{"compound": "ZrTiPd2Cu2Al2", "space_group": "P-4m2, tetragonal", "method": "PBEsol", "ΔH_f [eV atom⁻¹]": -0.59}
{"compound": "NiCuIn", "space_group": "F-43m, cubic", "method": "MS2", "mean atomic volume [A^3/atom]": 15.9}
{"compound": "Li4SrSb2", "space_group": "R-3m, rhombohedral", "method": "PET-OMat-S (machine-learned potential)", "mean atomic volume [A^3/atom]": 23.4}
{"compound": "FrAuS", "space_group": "Cmcm, orthorhombic", "method": "PET-MAD-S 1.6+D3(BJ) (machine-learned potential)", "remark": "doubtful: it relaxed to a cell whose proportions differ from the given one's by over 8%", "mean atomic volume [A^3/atom]": 38.4}
{"compound": "Cd6Zn2SSe7", "space_group": "P3m1, trigonal", "method": "rev-vdW-DF2", "mean atomic volume [A^3/atom]": 27.6}
{"compound": "Ba2SrAu", "space_group": "P4/mmm, tetragonal", "method": "PET-MAD-S 1.6 (machine-learned potential)", "bulk modulus [GPa]": 17}
{"compound": "SnGeSi6", "space_group": "Pm, monoclinic", "system": "shear strain of +0.75% between the [100] and [001] directions", "method": "r²SCAN", "E(ε) − E(0) [meV/atom]": 0.178, "shear stress component [GPa]": 0.345}
{"compound": "BaBi2O4", "space_group": "C2/m, monoclinic", "system": "+1.2% isotropic strain within the (100) plane", "method": "LDA", "mean atomic volume [A^3/atom]": 18.0}